Simulation summary

## ordered Ge1.5Si1.5N4 (Pm), Sb_{Ge} defect (site 2 of 3), 1 in 6
GGA-PBE results
remark: doubtful
ΔV_atom/V_atom: 3.873 %

## 4H-Ag, Au_{Ag} defect (site 2 of 2), 25% Au
GGA-PBEsol results
remark: doubtful
ΔV_atom/V_atom: 0.362 %

## Sn2GeSi2 (Imm2), As substituting for Si (site 3 of 4), 25% As
r2SCAN meta-GGA results
ΔV_atom/V_atom: 2.163 %

## Co2NiSi6 (P-3m1), In_{Si} defect (next to 1 Co and 3 Ni), 16.7% In
GGA-PBE results
ΔV_atom/V_atom: 10.60 %

## ordered FeS0.5Se0.5 (P4/nmm), Sb_{Se} defect, under +1.5% of biaxial strain in the (001) plane, 25% Sb
rev-vdW-DF2 results
remark: doubtful
ΔV_atom/V_atom: 2.623 %

## FeTi2P2Cl2 (P1), Se_{P} defect (4-fold site), 1 in 8
GGA-PBEsol results
remark: doubtful: the cells may be in different spin or electronic states, so their differences needn't come from the stated change
ΔV_atom/V_atom: 5.684 %

## alpha-cristobalite SiO2 (P41212), B substituting for Si, 1 in 8
GGA-PBEsol results
remark: doubtful
ΔV_atom/V_atom: -5.812 %

## K2PtF6 (P-3m1), O substituting for F, 5.56% O
GGA-PBEsol results
ΔV_atom/V_atom: 0.469 %

## PbTi2SnO6 (P4mm), F_{O} defect (1-fold site), 16.7% F
r2SCAN meta-GGA results
remark: doubtful
ΔV_atom/V_atom: -0.169 %

## ordered In0.25Ga0.75N (P3m1), Mn_{Ga} defect (site 2 of 3), 16.7% Mn
GGA-PBEsol results
remark: doubtful
ΔV_atom/V_atom: -0.221 %

## Nb2CN (Pm), Ta substituting for Nb (site 5 of 8), 1 in 16
r2SCAN meta-GGA results
ΔV_atom/V_atom: -0.164 %

## ordered GeS0.25Se0.75 (Pm), Sb_{Ge} defect (site 1 of 4), 6.25% Sb
rev-vdW-DF2 results
remark: doubtful
ΔV_atom/V_atom: -0.594 %